{"formula": "4H-SiC", "case": "S(C)-F(i), 4H polytype, charge +1, on the C site with 4 Si at 1.88 to 1.90 Å, atom: S with 4 Si at 2.10 to 2.25 Å and 1 F at 2.23 Å, part of the defect", "xc": "r²SCAN ΔSCF", "remark": "such values missed their lab check, which had only other elements", "S 2p core-level binding energy shift relative to substitutional S on the C site in charge state +2 [eV]": -0.62, "initial-state contribution to the S 2p core-level shift relative to substitutional S on the C site in charge state +2 [eV]": -0.60, "core-hole screening contribution to the S 2p binding-energy shift with respect to substitutional S_C with charge +2 [eV]": -0.02}
{"formula": "Mn diffusion in bulk hcp Ru", "xc": "DFT (PBEsol)", "remark": "the same calculation in r2SCAN missed its lab check", "Mn_Ru–V_Ru pair migration barrier [eV]": 2.13}
{"formula": "Al(N(CH3)2)3 adsorbed on Al-terminated θ-CuAl2(001) precovered with 2.2 Me-amd per nm²", "case": "1.83 nm² cell, Me-amd: N,N'-dimethylacetamidinate", "xc": "rev-vdW-DF2", "remark": "the layer rearranges into a higher form than its reference, and a lower one may exist; the layer has a lower arrangement that the search missed", "sum of net atomic Bader charges over the adsorbate [e]": -0.93, "work function shift upon adsorption [eV]": 0.01, "wavenumber of the stiffest harmonic adsorbate mode [cm⁻¹]": 3024}
{"formula": "α-cristobalite SiO2(101) surface with 4.9 single silanol groups per nm²", "case": "band of the bend of CH bonded to two C and Zr (mixed with the C-C stretch of CH bonded to two C and Zr; the 4th highest in wavenumber of 6 such; 2 modes per cell) at the reacting site after the step O-SiMe3* + ZrCp(NMe2)3 → O-Zr(C5H5)(NMe2)2* + SiMe3(NMe2) (earlier: SiMe3(NMe2) binds at O-H and loses NMe2 as HNMe2), A_cell = 1.6 nm²", "xc": "r²SCAN+rVV10", "remark": "such values missed their lab check in r2SCAN+rVV10; the product may have lower forms", "ω_harm (lowest mode of the band) [cm⁻¹]": 1031, "upper end of the band's harmonic frequency range [cm⁻¹]": 1047}
{"formula": "diamond-cubic Ge", "sg": "Fd-3m", "case": "In on Ge's site next to In on Ge's site, net spin 1 μB at charge -1 and 0 μB at charge -2", "xc": "DD-r²SCAN", "remark": "the pair isn't bound at some charges; such values missed their lab check", "ΔE_rel at q = -1, initial geometry q = -2 [eV]": 0.13, "Huang–Rhys factor in charge state -1, starting from the geometry of charge state -2": 8.8, "effective vibrational energy ħΩ of the charge -1 state along the -1/-2 configuration coordinate [meV]": 15, "ΔE_rel at q = -2, initial geometry q = -1 [eV]": 0.14, "Huang–Rhys factor in charge state -2, starting from the geometry of charge state -1": 8.7, "effective vibrational energy ħΩ of the charge -2 state along the -1/-2 configuration coordinate [meV]": 16}
{"formula": "Nb6 cluster on freestanding monolayer MoS2 with one in 16 top S atoms missing", "case": "most stable of the structures adsorbed flat", "xc": "r²SCAN+rVV10", "remark": "the flat form isn't level", "minimum Nb-Nb interatomic distance in the cluster [Å]": 2.51, "shortest bond length to surface S [Å]": 2.33, "overall charge state of the cluster from Bader charge analysis [e]": 3.67, "sum of the Hirshfeld spin moments of the cluster atoms [μ_B]": 1.1, "metal–support adhesion energy of the whole cluster, with the free cluster held in its adsorbed shape (positive if bound) [eV]": 12.42}
{"formula": "HF2⁻-mediated Ge–O bond cleavage in the GeF3-OSi(OH)3 cluster model of germanium silicate in aqueous solution", "case": "associative alternative to the lowest reaction path identified, at 1 M etchant with 3 more explicit waters", "xc": "ωB97M-V/C-PCM//B3LYP-D4", "remark": "this method missed its lab check; rough, as a constrained structure stands in for a saddle", "effective activation Gibbs energy at 25 °C (maximum rise above the lowest preceding minimum, reactants included) [kJ mol⁻¹]": 41.7}
{"formula": "2H-MoSe2", "sg": "P63/mmc", "case": "Ag on Mo's site, in the growth that favours it most, with chemical potentials relative to the elements of -0.16 eV for Ag and -2.17 eV for Mo", "xc": "r²SCAN+rVV10 with HSE06 band edges", "remark": "the defect may not keep this charge in a larger cell; not checked against measurements", "E_form at the VBM (q = -4) [eV]": 8.50}
{"formula": "HfO2 (amorphous) on MoS2 (monolayer)", "case": "Hf atom (bonded to 5 O at 2.00 to 2.29 Å and 1 Hf at 3.79 Å; 2.0 Å from the defect's centre; 5.5 Å into the amorphous HfO2 from the interface) at an O vacancy (charge 0; 4.2 Å into the amorphous HfO2 from the interface) in a stack", "xc": "HSE06 ΔSCF on HSE06+D3(BJ) geometries", "remark": "atoms' shifts narrowly missed their lab check; one small model of the interface; the frozen core made Hf's shifts 21% too large in test molecules", "core-level shift (CLS) of Hf 4f from its mean binding energy inside the pristine (defect-free) amorphous HfO2 [eV]": -0.83}
{"formula": "the reaction CH3OH* → CH3O* + H* on Rh(111) precovered with 11.9 O per nm²", "case": "1.01 nm² cell", "xc": "optB88-vdW//rev-vdW-DF2", "remark": "not checked against measurements", "surface reaction energy ΔE, each adsorbate in its own cell [eV]": 1.22}
{"formula": "amorphous GaZnO_x (Ga/Zn = 5/1)", "case": "Ga atom (bonded to 4 O at 1.81 to 1.92 Å), melt-quench model no. 5, without defects", "xc": "r2SCAN meta-GGA", "remark": "such values missed their lab check; a learned potential made the glass", "C_Q(⁷¹Ga) [MHz]": 17.5, "EFG asymmetry parameter η": 0.38}
{"formula": "bare TiN(100)", "case": "O atom (bonded to Mo, and to Ti of the surface) of intact adsorbed MoOCl4, coverage 0.86 per nm²", "xc": "PBEsol ΔSCF on r²SCAN+rVV10 geometries", "remark": "its lab check passed, but had no case like this; partly dissociated, with a bond stretched by over 18%; may be in another magnetic state", "O 1s BE (vs. EF, one-point calibration to experiment) [eV]": 529.57}